r2SCAN meta-GGA run on amorphous In-Ga-Zn oxide (In:Ga:Zn = 3:1:2), In atom (bonded to 6 O; 3.95 Å from the defect) at interstitial H (charge +1; as a hydroxyl; nearest metals Zn at 2.4 Å, In at 2.5 Å, Zn at 2.7 Å, In at 2.8 Å and Ga at 2.8 Å) (remark: not checked against measurements; a learned potential made the glass; without the cell's charged background, about 0.2 eV higher per unit of positive charge; with the core hole its sign may differ) finished: initial-state In 1s binding-energy shift (relative to its element's mean in the defect-free film) = 0.10 eV, initial-state In 1s binding-energy shift (relative to the same atom without the defect) = 0.04 eV
r2SCAN + Kubo-Greenwood on PBEsol geometries run on amorphous Ru36Si54N10, melt-quenched, atoms at rest (remark: this method missed its lab check on glasses; the true value may be far higher, owing to localization; glasses richer in Si come out far too low; quenched so fast that a real film may be bonded otherwise; a learned potential made the glass) finished: residual resistivity = 762 μΩ cm